Calculated properties

[r2SCAN-D4//ωB97X-D3(BJ)] gaseous SiH2Br, name: bromosilyl radical: AIE = 7.95 eV
[PBE0-D3(BJ)//ωB97X-D3(BJ)] gaseous AlCl2(NEtMe), name: dichloro(ethylmethylamido)aluminium (remark: not checked against measurements): AIE = 8.11 eV, EA_adiab = 0.80 eV, VDE (anion) = 1.89 eV
[ωB97M-V//ωB97X-D3(BJ)] gaseous Al(SMe), name: (methanethiolato)aluminium (remark: not checked against measurements): AIE = 8.24 eV
[ωB97M-V//ωB97X-D3(BJ)] gaseous GeF3Br, name: bromotrifluorogermane (remark: not checked against measurements): AIE = 11.67 eV, EA_v = 0.43 eV, EA_adiab = 1.90 eV, VDE (anion) = 3.73 eV
[CCSD(T)//ωB97X-D3(BJ)] gaseous PdI, name: palladium monoiodide (remark: not checked against measurements; includes a large, rough spin-orbit shift; a ground state's spin is unsure): AIE = 8.67 eV
[PBE0-D3(BJ)//ωB97X-D3(BJ)] gaseous TiCl3I, name: trichloroiodotitanium (remark: not checked against measurements): AIE = 9.71 eV, EA_adiab = 2.95 eV
[r2SCAN-D4//ωB97X-D3(BJ)] gaseous ZnMe(iBu), name: isobutyl(methyl)zinc (remark: not checked against measurements): AIE = 8.07 eV
[ωB97M-V//ωB97X-D3(BJ)] gaseous SiH(OH)3, name: trihydroxysilane (remark: not checked against measurements): AIE = 10.63 eV